Computed values

crystal, case, theory, "d_min(Si–Mo), adsorbate Si to surface Mo [Å]", "d_min(H–Mo), adsorbate H to surface Mo [Å]", longest Si–H bond in the adsorbed species [Å], d_Si–Si of the adsorbed species [Å]
SiH3SiH2 on (CH3)3CN-precovered Mo(110) (1.7 (CH3)3CN/nm²), simulation cell of 1.75 nm² in the surface plane, rev-vdW-DF2, 2.51, 1.87, 1.72, 2.35